| Formula | Case | Functional | Remark | Reaction energy for dissociation at 0 K [eV] |
|---|---|---|---|---|
| gas-phase dissociation WO(OMe)⁻ → W(OMe) + O⁻ | - | ωB97M-V//ωB97X-D3(BJ) | not checked against measurements; a ground state's spin is unsure | 7.51 |
| gas-phase dissociation Si(NMe2)(OMe)2⁻ → Si(NMe2)(OMe) + OCH3⁻ | - | ωB97M-V//ωB97X-D3(BJ) | not checked against measurements | 2.49 |
| the gas-phase dissociation ZrF3Cl⁺ → ZrF3 + Cl⁺ | - | ωB97M-V//ωB97X-D3(BJ) | not checked against measurements | 6.21 |
| gas-phase reaction C3F6⁻ → CF2CFCF2⁻ + F | parent molecule: hexafluoropropene | ωB97M-V//ωB97X-D3(BJ) | not checked against measurements | 3.90 |
| gas-phase dissociation Ga(hfac)⁺ → Ga⁺ + hfac | hfac: hexafluoroacetylacetonato | ωB97M-V//ωB97X-D3(BJ) | not checked against measurements | 1.34 |
| gas-phase fragmentation pathway [CaF]⁺ → [F]⁺ + Ca | - | ωB97M-V//ωB97X-D3(BJ) | not checked against measurements | 17.06 |
| the gas-phase dissociation InMe(O2CH)⁺ → InMe + O2CH⁺ (rearranged) | - | ωB97M-V//ωB97X-D3(BJ) | not checked against measurements | 3.75 |
| the gas-phase dissociation COF2⁻ → CF2 + O⁻ | - | ωB97M-V//ωB97X-D3(BJ) | not checked against measurements | 5.28 |
| reaction AlH2⁺(g) → AlH(g) + H⁺(g) | - | ωB97M-V//ωB97X-D3(BJ) | not checked against measurements | 8.41 |
| gas-phase fragmentation of precursor ion CH2FCHF⁺ to product ion CH2F⁺ and neutral CHF | parent molecule: 1,2-difluoroethyl radical | ωB97M-V//ωB97X-D3(BJ) | not checked against measurements | 4.28 |
| RhH2 + O⁺ dissociation channel of the isolated, rearranged Rh(O)H2⁺ ion | - | ωB97M-V//ωB97X-D3(BJ) | not checked against measurements | 8.47 |
| gas-phase dissociation GaF3(NHMe2)⁻ (in loosely held pieces) → GaF2(NHMe2)⁻ (as loosely held pieces) + F | - | ωB97M-V//ωB97X-D3(BJ) | not checked against measurements | 3.91 |